{"formula": "amorphous InGaZnO4", "case": "In atom (with a share of the trapped electrons; neighbours O at 2.06, 2.22, 2.23, 2.29 and 2.53 Å; nearest metal In at 2.82 Å; 2.01 Å from the defect) at an O vacancy (charge 0; the missing O was bonded to 3 In and 1 Ga; nearest metals In at 1.9 Å, In at 2.0 Å, In at 2.5 Å, Ga at 2.5 Å and Ga at 2.9 Å)", "xc": "HSE06 ΔSCF on r2SCAN geometries", "remark": "not checked against measurements; a learned potential made the glass", "core-electron binding energy shift ΔCEBE of In 3d from the In mean in the defect-free film [eV]": -0.10}